Calculated properties

Task: estimate the PBEsol result for MoTc2Ga2Ge4 (#107).
Answer: enthalpy of formation -0.28 eV/atom

Q: What does r2SCANh give for ZnBeGe2N4 (#6)?
A: The enthalpy of formation is -0.50 eV/atom.